Calculated properties

ilmenite cobalt metatitanate; PBE; energy of formation -2.08 eV per atom [lab value: formation enthalpy = -1207.5 kJ/mol, or -2.503 eV/atom (trigonal, 298 K)]
lutetium oxyfluoride (P3̄m1, No. 164), NSP calculation; HSE06+D3; theoretical least direct gap 6.67 eV; density 9.29 g/cm³
KZn₄TlSb₄ (I222, No. 23); r2SCAN; energy of formation -0.10 eV per atom
Cs2Rh3Hg2Pb5 (P6/mmm); r2SCAN; volume 31.8 Å³ per atom
potassium hexachlorotechnetate (P3̄m1, No. 164); r2SCAN+rVV10; largest atomic moment 2.04 μB; magnetisation 0.00 T; lead of parallel spins over the best other order -16 meV per magnetic atom
ThMnSbN (P4/nmm, No. 129); r2SCAN+rVV10; volume 21.0 Å³ per atom
CaZnGe (P6₃/mmc, No. 194); r2SCAN; shear modulus 46 GPa; Young's modulus 109 GPa
Ba₂Mn₂Sb₂O (P6₃/mmc, No. 194); r2SCAN+rVV10; energy of formation -1.40 eV per atom